{"compound": "GeSSe", "system": "As-on-Se substitution (As_Se) in a sheet, site fraction 1/12", "method": "SevenNet-l3i5 (machine-learned potential)", "energy of substitution [eV]": 0.73}
{"compound": "MgSnO2", "space_group": "Pm", "system": "neutral Mg vacancy (site 1 of 3), 24-atom cell", "method": "r2SCAN+D3(BJ)", "average outward relaxation of the first-neighbor shell around the defect [Å]": 0.328, "displacement d_max of the most displaced host atom [Å]": 1.062}